Computed values

Crystal & Space group & Case & Method & Result \\
\hline
Si$_2$GeO$_6$ & No. 5 & +1.5% biaxial strain in the (001) plane & SevenNet-0 (machine-learned potential) & elastic strain energy 1.286 meV per atom; average of the two in-plane principal stresses (tension taken as positive) 1.005 GPa \\
MgZn$_2$O$_3$ & No. 119 & +0.5% biaxial strain in the (100) plane & GGA-PBE & elastic strain energy 0.424 meV per atom; average of the two in-plane principal stresses (tension taken as positive) 1.079 GPa \\
ordered Sn$_{0.25}$Ge$_{0.5}$Si$_{0.25}$ & No. 8 & +3% uniaxial strain along [100] & GGA-PBE & elastic strain energy 7.588 meV per atom; axial stress under uniaxial loading (tensile positive) 3.149 GPa \\
YScGaN3 & P3m1 & +1% uniaxial strain along [11-20] & PET-MAD-S 1.6 (machine-learned potential) & elastic strain energy 0.707 meV per atom; axial stress under uniaxial loading (tensile positive) 1.774 GPa \\
zinc-blende InP & F-43m & +2.4% uniaxial strain along [001], other dimensions held & Vashishta (force field) & elastic strain energy 4.514 meV per atom; axial stress under uniaxial loading (tensile positive) 2.298 GPa \\
Ga5InN6 & P3m1 & +1% biaxial strain in the (0001) plane & GFN1-xTB (tight binding) & elastic strain energy 1.620 meV per atom; average of the two in-plane principal stresses (tension taken as positive) 1.878 GPa \\
PbSi$_4$C$_5$ & No. 160 & -3.6% biaxial strain in the (0001) plane & PET-OMat-S (machine-learned potential) & elastic strain energy 43.85 meV per atom; average of the two in-plane principal stresses (tension taken as positive) -17.69 GPa \\
1T-hafnium disulphide & No. 164 & +1.6% biaxial strain in the (0001) plane & PET-MAD-S 1.6+D3(BJ) (machine-learned potential) & elastic strain energy 5.566 meV per atom; average of the two in-plane principal stresses (tension taken as positive) 2.432 GPa \\